DFT results

Task: estimate the r2SCAN result for MoAl4 (I4/m).
Answer: computed band gap 0.0 eV

Task: estimate the r2SCAN result for B2 YZn (Pm-3m).
Answer: computed band gap 0.0 eV
In the lab, it shows a band gap of 0 eV (a metal, no gap).

Q: What does HSE06 give for GaSnO3 (P-31m) (on the lattice of AlSnO3)?
A: The computed band gap is 3.5 eV.

Task: estimate the HSE06 result for NbCoNiCu (Pmmm).
Answer: computed band gap 0.0 eV